Simulation summary

* reaction Cu(CH₃NC(CH₂)NCH₃)* → Cu* + CH₃NC(CH₂)NCH₃* on Al/Cu-terminated θ-CuAl₂(101): harmonic transition-state theory on r2SCAN+rVV10//rev-vdW-DF2 (remark: the same calculation in rev-vdW-DF2 missed its lab check on barriers; the saddle has no imaginary mode on a rigid slab) base-10 logarithm of the forward reaction rate constant in s⁻¹ at 200 °C 8.8, base-10 logarithm of the forward reaction rate constant in s⁻¹ at 300 °C 9.6, base-10 logarithm of the forward reaction rate constant in s⁻¹ at 400 °C 10.1, common logarithm of the rate constant of the back reaction in s⁻¹ per site, at 300 °C and unit coverages 9.3
* gold adatom on nickel (100): transition-state theory on RPBE (remark: the same calculation in r2SCAN+rVV10 missed its lab check on barriers) k_hop per path along the easiest direction (T = 25 °C) 32000 s⁻¹, k_hop per path along the easiest direction (T = 100 °C) 1.1e+06 s⁻¹, k_hop per path along the easiest direction (T = 250 °C) 6.6e+07 s⁻¹, k_hop per path along the easiest direction (T = 400 °C) 6.3e+08 s⁻¹
* Nb2N [P-31m], Si migration by the interstitial mechanism: PBEsol on r2SCAN geometries (remark: not checked against measurements) energy of the true interstitial relative to the lowest-energy configuration, in which it occupies a host site 0.60 eV
* amorphous phase of In-Ga-Zn-O with 1:4:1 cation stoichiometry, Ga atom (bonded to 5 O; 3.61 Å from the defect) at an O vacancy with one H 2.6 Å away (charge -1; as H on metal; the missing O was bonded to 1 In and 2 Ga; the metals nearest to the vacant site are Ga at 1.4 Å, In at 1.9 Å, Ga at 2.1 Å, Zn at 3.1 Å and Ga at 3.4 Å): r2SCAN (remark: not checked against measurements; a learned potential made the glass; metals trap two of the electrons, and in HSE06 such forms are almost never as stable as charge +1; without the cell's charged background, about 0.2 eV higher per unit of positive charge; with the core hole its sign may differ) ΔEB(Ga 1s, initial state) with respect to the pristine-film Ga average -0.14 eV, initial-state Ga 1s core-level binding energy shift relative to the same atom in the defect-free structure 0.02 eV
* an O vacancy holding one H in amorphous In-Nb oxide (In:Nb = 5:1), mean over sites: HSE06 (remark: a learned potential made the glass; not checked against measurements) lowest activation energy for one-step transfer of H from metal to oxygen forming OH, charge +1 1.30 eV, lowest single-jump barrier, M–H → M′–H, charge +1 1.48 eV
* SiH2Cl adsorbed on Si-terminated NbSi2(10-12) precovered with 6.5 Br per nm², 1.53 nm² cell: RPBE//rev-vdW-DF2 (remark: the same calculation in rev-vdW-DF2 missed its lab check on clean surfaces; the surface itself rearranges) formation energy referenced to gas-phase SiH₄, HCl and H₂ 0.23 eV, E_ads − E_ads(clean surface), positive if weaker 1.25 eV
* (2×1) Si(100) with one hydrogen atom chemisorbed on each atom of the surface dimers, etch step (*Si)SiI3 → *SiI + SiI2(g) (SiI2 leaving; once the site has reacted with 2 HI), 1.18 nm² supercell: HSE06-D3(BJ)//r2SCAN+rVV10 (remark: its k-points omit Γ, so the gap may be too wide) calculated thin-slab bandgap (before the etch step, surface states included) 2.22 eV, energy of the highest occupied state of the initial slab, referenced to vacuum -5.77 eV, E_LUMO − E_vac of the slab before reaction -3.55 eV
* amorphous In-Ga-O with In:Ga = 2:1, O atom (neighbours In at 2.02 Å (which has 5 O), In at 2.05 Å (5 O), In at 2.19 Å (6 O); 2.14 Å from the defect) at an O vacancy (charge +2; the missing O was bonded to 4 In; nearest metals In at 2.3 Å, In at 2.3 Å, In at 2.5 Å, In at 2.7 Å and Ga at 3.8 Å), broadened by 1 eV, energy scale aligned to the experimental peak of ZnO: LAK with a full core hole on r2SCAN geometries (remark: not checked against measurements; a learned potential made the glass) peak absorption cross section at the oxygen K edge (1st peak out of 3) 1.02 Mb, peak absorption cross section at the oxygen K edge (2nd peak out of 3) 0.59 Mb, O K-edge absorption cross section at the 3rd of 3 peaks 0.52 Mb
* adsorbate-free Rh(111), surface Rh atom (bonded to 9 Rh, and to O of the adsorbate; level with the adsorbate-free surface's top heavy atom; one of 3 alike) beside the adsorbed product of the step H2O → OH* + H* (H2O dissociates at a bond to H), adsorbed at an areal density of 1.01/nm²: r2SCAN+rVV10 (remark: the product may have lower forms) d_min(Rh–Rh) 2.61 angstrom, maximum bond distance r_max(Rh–Rh) 2.75 angstrom, substrate–adsorbate bond distance d(Rh–O) 2.14 angstrom
* amorphous InGaZnO₄ surface carrying 6.9 × 10¹⁴ OH/cm², band of the Zr-Cl stretch of Cl bonded to Zr (one mode per cell) at the reacting site after the step O-ZrCl3* + H2O → O-ZrCl2(OH)* + HCl (earlier: ZrCl4 binds at O-H and loses Cl as HCl), 1.2 nm² supercell: rev-vdW-DF2 (remark: not checked against measurements; one small patch, and a learned potential made the glass; other bonds also changed, which the equation doesn't show; the product may have lower forms) infrared intensity I⊥ (per cell, field perpendicular to the surface plane) 16 km/mol
* alpha-Al₂O₃, (C_O + Ge_Al) complex, charge 0, spin 1/2, about C1 symmetry, nucleus: O with 4 Al at 1.86 to 1.99 Å, 2.74 Å from the atom with the most spin, mean of 2 alike: PBEsol on HSE06 geometries isotropic hyperfine parameter a for ¹⁷O -23.7 MHz, ¹⁷O anisotropic HFCC A_aniso (A∥ = A_iso + 2A_aniso) -6.76 MHz, CQ(¹⁷O) 2.18 MHz, spin density integrated over the atom's Voronoi cell 0.046 electrons
* amorphous In-Ga-O with In:Ga = 1:2, Ga atom (bonded to 5 O at 1.84 to 2.18 Å), quenched, defect-free, sample ID 4: LAK on r2SCAN geometries (remark: such values missed their lab check; a learned potential made the glass) C_Q(⁷¹Ga) -18.5 MHz